DFT results

WC gives tetragonal AlBP2 (P-4m2, No. 115) (remark: doubtful: it includes the strain energy of another functional's geometry) a formation energy referenced to the F-43m phases of AlP and BP of 260.3 meV atom⁻¹.
PET-OMat-S (machine-learned potential) predicts that cubic Al3BP4 (P-43m, No. 215) has a formation energy referenced to the F-43m phases of AlP and BP of 154.7 meV atom⁻¹.